monoclinic Sm2Si2O7 (P21/c)
functional: AMSET (on r2SCAN's bands)
electron mobility in the photodiode: 3.0 cm2/V·s
hole mobility in the photodiode: 1.5 cm2/V·s

orthorhombic NaGe2N3 (Cmc21)
functional: r2SCAN
crystallographic density D_x: 4.78 g cm⁻³
energy relative to competing phases: -124 meV atom⁻¹
cohesive energy: 4.21 eV per atom

HfTiInN (P63mc), no spin
functional: r2SCAN
atomic volume: 15.5 Å^3/atom

LuRu2P2 (I4/mmm)
functional: r2SCAN
crystallographic density D_x: 9.62 g cm⁻³
energy relative to competing phases: -11 meV atom⁻¹
cohesive energy: 5.81 eV per atom
DOS(E_F): 0.35 per eV per atom

shandite-type Ni3Sn2S2 (R-3m)
functional: r2SCAN+rVV10, with independent particles
thin-film extinction coefficient (k) at λ = 248 nm: 1.83
film refractive index at 248 nm: 2.18

rhombohedral BiAlB2O6 (R-3)
functional: PBE0, of the electrons alone, at long wavelengths
birefringence Δn: 0.099
refractive index n: 1.941

orthorhombic Co2U3Si7 (Cmmm)
functional: r2SCAN, for the best-conducting or the mean polarisation
remark: above a zero of ε1 at 0.34 eV that is too damped to count
lowest plasmon energy for the most conductive or the average polarisation: 17.70 eV

orthorhombic Y2PbTe4 (Pnma)
functional: HSE06
calculated smallest direct gap: 1.90 eV
crystallographic density D_x: 6.21 g cm⁻³
energy relative to competing phases: 28 meV atom⁻¹

La3ZnRhS7 (P63), (11-20) surface
functional: r2SCAN
surface energy: 0.76 J m⁻²

chalcopyrite CdSiAs2 (I-42d)
functional: r2SCAN
ε_elec from r2SCAN: 11.39
experiment: electronic permittivity 11.6 (in the basal plane)

monoclinic ordered AgIn0.5Al0.5SeS (C2), temperature: 300
functional: PBEsol
maximum directional κ_lat at T = 300 K from the phonon BTE with PBEsol force constants: 0.69 W m-1 K-1
average κ_L at 300 K without isotope scattering (PBEsol, phonon BTE): 0.56 W m-1 K-1
PBEsol-BTE ratio of four-phonon to total scattering for heat-transporting modes at T = 300 K: 32.2 %
phonon mean free path at 50% cumulative lattice thermal conductivity at 300 K (BTE, PBEsol): 6.1 nm
a-axis lattice thermal conductivity at 300 K (BTE, PBEsol): 0.57 W m-1 K-1
κ_L along b at 300 K (BTE, PBEsol): 0.47 W m-1 K-1

Fe8Al3 (R-3m)
functional: PBEsol
mean current spin polarization ⟨P⟩ (e-ph scattering only): 75 %
highest spin polarisation of the phonon-limited conductivity along any direction: 78 %
magnitude of the average transport spin polarization (electron–phonon scattering only): 75 %
electron-phonon resistivity at 300 K along the direction of highest conductivity: 16.21 μΩ cm

orthorhombic V4Si2C (Pbam)
functional: r2SCAN
crystallographic density D_x: 5.28 g cm⁻³
energy relative to competing phases: 97 meV atom⁻¹
cohesive energy: 5.67 eV per atom
DOS(E_F): 0.57 per eV per atom

Co4Ni7Cu (P-3m1)
functional: r2SCAN
shear modulus of elasticity: 99 GPa
Young modulus: 258 GPa

tetragonal W4ZrO12 (I4/mmm), (310) surface plane
functional: r2SCAN+rVV10
surface energy: 1.31 J m⁻²

rhombohedral GaS (R-3m)
functional: optB88-vdW
crystallographic density D_x: 3.79 g cm⁻³
energy relative to competing phases: -93 meV atom⁻¹
experiment: GaS (P63/mmc): density 3.86 g/cm³ (298 K)